When TaNiB2 (Pnma) (r2SCAN structure, axes b < a < c) is calculated with PBEsol + Boltzmann transport with a constant mean free path (remark: the same calculation in r2SCAN missed its lab check; a component's sign depends on the scattering that is assumed; so anisotropic that a polycrystal's value can lie far from the mean), the ordinary weak-field Hall coefficient at 295 K (negative if electron-like) (field along a) is -3.71 ×10⁻¹⁰ m³/C, the ordinary weak-field Hall coefficient at 295 K (negative if electron-like) (field along b) is 8.30 ×10⁻¹⁰ m³/C, the ordinary weak-field Hall coefficient at 295 K (negative if electron-like) (field along c) is 0.865 ×10⁻¹⁰ m³/C and the ordinary weak-field Hall coefficient at 295 K (negative if electron-like) (averaged over directions) is 1.82 ×10⁻¹⁰ m³/C.